{"compound": "RbFeS4O6", "space_group": "#12", "method": "r2SCAN+U", "calculated density [g cm⁻³]": 2.85, "decomposition energy (negative if stable) [meV per atom]": 150}
{"compound": "K2ZrSi3O9", "space_group": "P63/m", "method": "r2SCAN meta-GGA", "calculated density [g cm⁻³]": 3.10, "decomposition energy (negative if stable) [meV per atom]": -9, "E_coh per atom [eV/atom]": 6.19, "measured": "density 3.1 g/cm³ (wadeite)"}
{"compound": "RhNiCr", "space_group": "#63", "method": "r2SCAN meta-GGA", "calculated density [g cm⁻³]": 9.23, "decomposition energy (negative if stable) [meV per atom]": 195, "E_coh per atom [eV/atom]": 4.43, "N(E_F) [per eV per atom]": 1.28}
{"compound": "Fe2LuP2", "space_group": "#139", "method": "GGA-PBE", "calculated density [g cm⁻³]": 8.63, "E_coh per atom [eV/atom]": 5.18, "N(E_F) [per eV per atom]": 0.48}